Simulation summary

Compound & Space group & System & Functional & Remark & Result \\
\hline
RbGaCr$_2$O$_8$ & C2/m & hydrogen interstitial (H$_{i}$) & r2SCAN with HSE06 band edges & - & no. of unpaired electrons for defect charge +1 0.00; no. of unpaired electrons for defect charge 0 1; no. of unpaired electrons for defect charge -1 2 \\
Zn2SeS & P3m1 & N on S's site & r2SCAN with HSE06 band edges & - & E(0/-1) - E$_{VBM}$ 0.13 eV; E$_{CBM}$ - E(0/-1) 2.53 eV \\
La$_2$Rh$_6$B & Fm$\bar{3}$m & (110) surface, top layer half a plane of Rh, then La$_2$Rh$_2$B & r2SCAN & - & workfunction 3.65 eV \\
BaPt$_2$S$_3$ & P4$_1$2$_1$2 & vanadium on the platinum site, growth conditions giving the lowest defect formation energy & r2SCAN with HSE06 band edges & further charges may be stable & ΔH$_f$ (E$_F$ = E$_{VBM}$ + E$_g$/2) 1.59 eV \\